Within vdW-DF-C09, the point defect Sb_Ge in La2Rh3Ge (lanthanum rhodium germanide) (#194) (1 in 6) is found to have an electronic DOS in a window of about ±0.4 eV centered on the Fermi energy of 0.670 states/eV per atom.

The (10-10) surface plane of Y3NiAl3Ge2 (yttrium nickel aluminum germanide) (#189) (11.9 Å film) was studied in PBEsol, where its workfunction equals 3.11 eV.

Within r2SCAN, the point defect La_Ba in intermetallic Ba2MgGa7 (#115) (25% La) is found to have a cell length a of 4.512 Å, a unit-cell edge length c of 10.99 Å, a mean dopant–neighbour distance over the 16 closest atoms of 3.475 Å and a volume change per atom of -2.509 %.

Within r2SCAN+SOC, the (100) surface plane of intermetallic MgNb2Ir2 (#127) (3.8 Å film) is found to have a calculated bandgap of 0.00 eV.

CoNiGe (cobalt nickel germanide) (#26) was studied in LDA, where its electronic DOS in a window of about ±0.4 eV centered on the Fermi energy equals 0.864 states/eV per atom.

Within PBEsol, intermetallic Mg7In (#225) (remark: doubtful) is found to have an electronic DOS in a window of about ±0.4 eV centered on the Fermi energy of 0.414 states/eV per atom.

Within PBEsol, the (11-20) surface plane of C4Si2TiW (#156) (4.7 Å film) is found to have a calculated bandgap of 0.00 eV.

Within r2SCAN+D3(BJ), a sheet of Sr2TeBr2 (R-3m) (1 layer) is found to have an ionization energy of 6.12 eV.

The (001) surface plane of BNZr2 (#63) (6.4 Å film) was studied in r2SCAN+SOC (remark: doubtful: it includes the strain energy of another functional's geometry), where its γ_surf equals 2.57 J/m².

C2Hf5P2Zr (#38) was studied in HSEsol (remark: doubtful: it includes the strain energy of another functional's geometry), where its ΔH_mix relative to Zr3CP (Cmcm) and Hf3CP (Cmcm) equals 5.159 meV/atom.

Within vdW-DF, the (110) surface plane of MoMnIrSi (molybdenum manganese iridium silicide) (#216) (4.2 Å film) (remark: doubtful) is found to have a net magnetic moment μ of 0.60 Bohr magnetons per atom.

Within r2SCAN, the point defect Os_Fe in CsCl-type iron monosilicide (6.25% Os) is found to have an electronic DOS in a window of about ±0.4 eV centered on the Fermi energy of 0.392 states/eV per atom.

intermetallic Rh3Pt (#194) was studied in HISS, where its electronic DOS in a window of about ±0.2 eV centered on the Fermi energy equals 1.373 states/eV per atom.

Within LDA, the (110) surface plane of intermetallic Ca5Zn4Ga (#123) (10.2 Å film) is found to have a calculated bandgap of 0.00 eV.

Within MGGAC, the (10-10) surface plane of B8 aluminium phosphide (9.3 Å film) is found to have an electronic DOS in a window of about ±0.2 eV centered on the Fermi energy of 0.128 states/eV per atom.

The (010) surface of Mn3Ga2Al (Cmmm) (11.4 Å film) was studied in PBEsol, where its workfunction equals 4.53 eV.